First-principles data

compound; system; method; computed E_gap [eV]
MoTi2Mg; slab cut parallel to the (110) plane, ca. 9 Å thick, in the ordered crystal's own setting, outermost Mg sites occupied by Ag; r2SCAN meta-GGA; 0.00